Calculated properties

DFT-PBEsol gives monoclinic Mg₂SnCdSe₄ [C2/m] a volume of 22.4 Å³ per atom.